## Ti5Si3N (P6_3/mcm)
LDA results
average DOS within approximately ±0.4 eV of the Fermi level: 0.555 states/eV per atom

## CaMgRu2O6 (P312)
LDA+SOC results
remark: not the ground state
average DOS within approximately ±0.4 eV of the Fermi level: 0.571 states/eV per atom
highest spin moment of any atom: 0.018 μ_B

## Au8Ir (I4/mmm), Cu_Au defect (next to 11 Au and 1 Ir), 6.25% Cu
vdW-DF-cx results
average DOS within approximately ±0.4 eV of the Fermi level: 0.553 states/eV per atom

## Bi4Ag3MgSr2 (C222), Hf_Sr defect, 1 in 6
r2SCAN results
average DOS within approximately ±0.4 eV of the Fermi level: 0.188 states/eV per atom

## PbTe3 (P4/nmm), P_Te defect (next to 6 Te), 1 in 24
r2SCAN+rVV10+SOC results
remark: doubtful
average DOS within approximately ±0.4 eV of the Fermi level: 0.420 states/eV per atom

## Ta2CSb2 (R-3m), Zr_Ta defect, 1 in 14
HSE06+D3(BJ) results
average DOS within approximately ±0.4 eV of the Fermi level: 0.367 states/eV per atom

## ordered HfS1.2Te0.8 (P3m1)
OFR2 results
remark: doubtful: the average over energy may be far from the value at the Fermi level itself, and can even change the other way
average DOS within approximately ±0.4 eV of the Fermi level: 0.244 states/eV per atom

## Ru7Zr4Si6 (Im-3m), Hf_Zr defect, 1 in 8
OFR2 results
average DOS within approximately ±0.4 eV of the Fermi level: 0.641 states/eV per atom